Computed values

Task: estimate the r2SCAN+rVV10 result for benzene adsorbed on α-cristobalite SiO2(101) with 4.9 single silanols per nm² (associative (non-dissociative) adsorption at 0.61 nm⁻²) (remark: this method missed its lab check).
Answer: adsorption energy (negative if bound) -0.54 eV

Task: estimate the rev-vdW-DF2//r2SCAN+rVV10 result for acetone adsorbed on fluorinated α-Al2O3(0001), with 15.3 bridging F per nm² (associative (non-dissociative) adsorption at 0.73 nm⁻²) (remark: not checked against measurements).
Answer: adsorption energy (negative if bound) -0.28 eV

Task: estimate the r2SCAN+rVV10 result for BCl3 on hydroxylated monoclinic HfO2(-111) with 2.3 terminal and 2.3 bridging OH per nm² (associative (non-dissociative) adsorption at 0.76 nm⁻²) (remark: not checked against measurements; a bond of the surface opens).
Answer: adsorption energy (negative if bound) -2.38 eV

Task: estimate the r2SCAN+rVV10 result for AlMe2(OiPr) adsorbed on Si(110), with one H on each top Si atom (associative (non-dissociative) adsorption at 0.80 nm⁻²) (remark: not checked against measurements; counts from the monomer, though the vapour can be largely dimers).
Answer: adsorption energy (negative if bound) -0.54 eV